Calculated properties

GeH3⁻ + HfCl3 fragmentation channel in DEA to gaseous Hf(GeH3)Cl3 / r²SCAN-D4//ωB97X-D3(BJ) (remark: not checked against measurements) / thermochemical threshold at 0 K 0.97 eV
the gas-phase dissociative electron attachment e⁻ + AlClBr → AlBr⁻ + Cl / ωB97M-V//ωB97X-D3(BJ) (remark: not checked against measurements) / thermochemical threshold at 0 K 2.74 eV
the gas-phase dissociative ionization e⁻ + HfF2(OH)2 → HfF(OH)2 + F⁺ + 2 e⁻ / PBE0-D3(BJ)//ωB97X-D3(BJ) (remark: not checked against measurements) / thermochemical threshold at 0 K 24.19 eV
gas-phase dissociative ionization e⁻ + SnMeCl2 → SnMeCl⁺ + Cl + 2 e⁻ / r²SCAN-D4//ωB97X-D3(BJ) (remark: not checked against measurements) / thermochemical threshold at 0 K 11.09 eV